Formula	Space group	System	Functional	Remark	Result
Al(N(CH3)2)F2* on Al-terminated γ-TiAl(110)	-	-	rev-vdW-DF2	-	shortest bond from adsorbate Al to surface Al 2.77 Å; shortest adsorbate-to-substrate Al–Ti bond distance 2.80 Å; shortest adsorbate-to-substrate N–Al bond distance 2.01 Å; shortest adsorbate-to-substrate F–Al bond distance 1.89 Å; r(Al–N) within the adsorbate 1.97 Å; r(C–N) within the adsorbate 1.48 Å
amorphous In-Ga-Zn oxide (In:Ga:Zn = 3:1:2)	-	O atom (bonded to 2 In, 1 Ga and 1 Zn; 2.87 Å from the defect) at an O vacancy (charge +2; the missing O was bonded to 2 In and 2 Zn; nearest metals Zn at 1.9 Å, In at 2.2 Å, In at 2.3 Å, Zn at 2.5 Å and In at 3.6 Å)	LAK on r2SCAN geometries	such values missed their lab check; a learned potential made the glass	¹⁷O quadrupolar coupling constant C_Q -1.50 MHz
clean (110) facet of W	-	reaction HfCp(OMe)3 → C8H13HfO3* + H* (by C-H scission; HfCp(OMe)3 = (cyclopentadienyl)trimethoxohafnium) at a full inhibitor layer of bis(dimethylamino)dimethylsilane (bound by SiMe2(NMe2)2 → SiC4H12N* + C2H6N*; 1.3 per nm²), less one molecule per cell,, 1.48 nm² cell, gas at 10 Pa	transition-state theory on optB88-vdW//r2SCAN+rVV10	not checked against measurements; with estimated vibrations	Arrhenius activation energy of the reaction from the adsorbed state at 250 °C 0.09 eV; log k (base 10, k in s⁻¹) for the surface reaction from the adsorbed state at 250 °C 12.2; lg(k_rev/s⁻¹), T = 250 °C 3.5; log10 of the reactive sticking coefficient at 250 °C 0.0
gaseous Mo(C4H6)(CO)⁺	-	doublet, cation of: (butadiene)(carbonyl)molybdenum	ωB97X-D3(BJ)	a ground state's spin is unsure	net atomic charge of molybdenum in the Hirshfeld scheme 0.77 e; Hirshfeld charge on the butadiene ligand 0.19 e; charge on the carbonyl ligand from Hirshfeld population analysis 0.04 e; Hirshfeld spin density on Mo 0.92; Hirshfeld spin population on the butadiene ligand 0.05; integrated spin density on the CO ligand (Hirshfeld partitioning) 0.03
germanium (Ge)	-	Ir_Ge defect, at the measured lattice, charge +1, atom: Ge with 1 Ir at 2.38 Å and 3 Ge at 2.48 Å, 2.4 Å from the defect	PBEsol ΔSCF on r2SCAN geometries	such values missed their lab check; one k-point can split like atoms by about 0.3 eV; less sure, as charge may have moved towards the hole	EB(Ge 2p) − EB(Ge 2p, perfect crystal) 0.06 eV
reaction HI* + Br* → HBr* + I* on Mo(110) precovered with 6.2 I per nm²	-	1.12 nm² cell	optB88-vdW//rev-vdW-DF2	not checked against measurements	energy of reaction with all species adsorbed separately -0.04 eV
the aqueous reaction Si(CH3)3(OSi(OH)3) + H2O2 → Si(CH3)3(OOH) + Si(OH)4	-	undissociated molecules at 1 mol/L in pure water, no explicit solvent	ωB97M-V/SMD//B3LYP-D4	checked against only a few measurements	reaction Gibbs energy ΔrG at 25 °C 18.1 kJ/mol; ΔE_elec of reaction 25.0 kJ/mol
(11-21)[1-100] STGB in hcp Hf	-	-	PBEsol + Landauer transport	the same calculation in r2SCAN missed its lab check	AR 1.55 fΩ m²; ⟨R⟩, average electron reflection probability 45.1 %; Landauer conductance per unit area 0.2909 ×10¹⁵ S/m²
otherwise clean silicon(001)-2×1, strained by +3.0% in-plane	-	reaction PH2* → PH* + H* (decomposition of an adsorbed fragment; the group's H moves to a surface Si atom that is two bonds from its site, and its P atom bonds to a surface Si atom that is two bonds from its site) at the two atoms of one dimer (Si-PH2 and Si-H), 2.51 nm² cell	r2SCAN+rVV10	not checked against measurements; a bare dimer is flat rather than buckled in some state; on this stretched face a flat dimer may be lower	reaction energy to the product at the most stable site found -0.65 eV
iridium (Ir)	Fm-3m, #225	interstitial oxygen diffusion	r2SCAN+rVV10 on rescaled r2SCAN geometries	the same calculation in r2SCAN missed its lab check on diffusivities	activation barrier for 3D migration neglecting zero-point vibrational energy 2.55 eV; energy barrier to diffusion in 3D with zero-point vibrational energy from r2SCAN 2.50 eV
gas-phase reaction GaCl2(O2CH) → GaHCl2 + CO2	-	-	ωB97M-V//PBE0-D3(BJ)	not checked against measurements	enthalpy of reaction at 298 K 73.8 kJ/mol; Gibbs free energy of reaction at 298 K and 1 bar 28 kJ/mol; Gibbs free energy of reaction at 500 K and 1 bar -4 kJ/mol; Gibbs free energy of reaction at 700 K and 1 bar -35 kJ/mol
gaseous PCl5	-	name: phosphorus pentachloride	ωB97X-D3(BJ)	-	ZPE 0.251 eV; lowest harmonic frequency 95 cm-1; largest harmonic wavenumber 614 cm-1
amorphous In-Ga-Zn oxide (In:Ga:Zn = 2:1:1)	-	O atom (bonded to 2 In and 1 Ga; 2.83 Å from the defect) at an O vacancy holding one H (charge -1; as H on metal; the missing O was bonded to 1 In and 2 Ga; nearest metals Ga at 1.9 Å, In at 2.0 Å, Ga at 2.7 Å, Zn at 3.1 Å and Zn at 3.3 Å)	DFT-r2SCAN	such values missed their lab check; a learned potential made the glass; it may ionize in a larger cell; metals trap two of the electrons, and in HSE06 such forms are almost never as stable as charge +1	¹⁷O quadrupolar coupling constant C_Q 5.81 MHz; EFG asymmetry parameter η 0.47
H⁻ formation from gaseous CF3CH2CHF2 by electron-induced ion-pair dissociation, leaving a rearranged CHF2CHCF3⁺ fragment	-	parent molecule: 1,1,1,3,3-pentafluoropropane	PBE0-D3(BJ)//ωB97X-D3(BJ)	not checked against measurements	thermodynamic energy threshold E_thr at 0 K 12.78 eV
organosilicate glass (SiCOH) with CH3/Si = 1 (Si22C22O33H66 model)	-	one N2 molecule, at one cell's bottleneck, centred 1.94 Å from the nearest atom of the undisturbed glass, closest contact N to H 2.44 Å, at the transition state	r2SCAN+rVV10	the glass is a bond-switching model; what the saddle joins is unconfirmed; a lower path may be missing; the top is approximate, as no saddle converged	net charge of the molecule from Bader analysis -0.02 e; guest molecule bond length 1.112 Å; maximum host-atom displacement 1.22 Å; strain energy of the glass network 0.25 eV
ion-pair production in the gas phase (e + NH2Br → NHBr⁺ + H⁻ + e)	-	-	ωB97M-V//ωB97X-D3(BJ)	not checked against measurements; a ground state's spin is unsure	thermodynamic energy threshold E_thr at 0 K 13.36 eV
amorphous InGaZnO4 (cooled at 3 K/ps)	-	Ga atom (neighbours O at 1.92, 1.97, 2.00, 2.02 and 2.06 Å; H at 1.72 Å; nearest metal Ga at 2.96 Å; 1.72 Å from the defect) at interstitial H (charge -1; as H on metal; nearest metals Ga at 1.7 Å, Zn at 1.8 Å, Ga at 2.5 Å, In at 2.9 Å and In at 3.2 Å)	r2SCAN ΔSCF	not checked against measurements; a learned potential made the glass; usually not the lowest form at this charge; without the cell's charged background, about 0.2 eV higher per unit of positive charge	Ga 2p XPS binding energy shift vs. the mean over Ga atoms in the defect-free film -0.42 eV
gas-phase reaction SiH3(iPr) → SiH3 + iPr	-	-	PBE0-D3(BJ)	-	Si-C bond length to the leaving ligand in the reactant 1.883 Å; total Wiberg-Mayer bond order to the leaving ligand 0.91; relaxed bond force constant k_relaxed for the bond that dissociates 271 N/m; net Bader charge on the leaving group in the reactant -0.67 e; vertical bond dissociation energy, electronic energy only 375 kJ/mol
a-In-Ga-O (cation ratio In:Ga = 3:1)	-	In atom (bonded to 5 O at 2.08 to 2.24 Å), defect-free, quenched sample 1	LAK on r2SCAN geometries	such values missed their lab check, which had only other elements; a learned potential made the glass	quadrupole coupling constant C_Q of ¹¹⁵In -227 MHz
the reaction Ru(acac)2(CO)2(g) + 19/3 O3(g) → Ru(s) + 6 CO2(g) + 6 CO(g) + 7 H2O(g)	-	acac: acetylacetonate	optB88-vdW//rev-vdW-DF2	this method missed its lab check, putting depositions too far uphill	electronic contribution to the reaction energy -40.71 eV; ΔG at 200 °C with each gas at 1 bar -49.19 eV; ΔG at 300 °C with each gas at 1 bar -50.90 eV; ΔG at 400 °C with each gas at 1 bar -52.59 eV
dried amorphous SiO2 surface exposing strained Si sites (free OH density 1.4 nm⁻²)	-	reaction SiHCl3 → SiHCl2* + Cl* (opening one of the surface's Si-O bonds), 1.45 nm² cell	ωB97M-V//r2SCAN+rVV10	r2SCAN+rVV10 missed its lab check on barriers; one patch of a glass that a learned potential made; the slab has a lower form	activation energy Ea referenced to the adsorbed state 0.39 eV; ETS relative to the separated reactants -0.24 eV
Li2MgTl	Fm-3m	r2SCAN structure	r2SCAN + SOC + Boltzmann transport with a constant relaxation time	the same calculation in r2SCAN missed its lab check on Hall coefficients for a constant mean free path	ordinary RH (295 K, B → 0) 0.475 ×10⁻¹⁰ m³/C
rs-MgO (16-f.u. supercell, 8 Mg replaced with Ca)	-	one quasi-random cell, stress-free, space group P1, pseudocubic axes a ≤ b ≤ c, single domain at 0 K and fixed strain	DFT (LDA)	the same calculation in r2SCAN+rVV10 missed its lab check; r2SCAN+rVV10 misses the rise in permittivity seen in real (Be,Mg)O films	Tr(ε_static)/3 21.5; static dielectric constant along a 23.7; static dielectric constant along b 19.9; c-axis static dielectric constant 20.8
tantalum(III) nitride (TaN)	P-6m2, #187	unsupported nanowire of diameter 0.87 nm with its axis along [0001], made, 16 atoms per repeat, as Ta8N8	PBEsol on rescaled r2SCAN geometries	-	max. site magnetic moment 0.24 Bohr magnetons; lowest site magnetic moment (largest moment taken as positive) 0.00 Bohr magnetons; sum of local magnetic moments per 16-atom cell 0.34 Bohr magnetons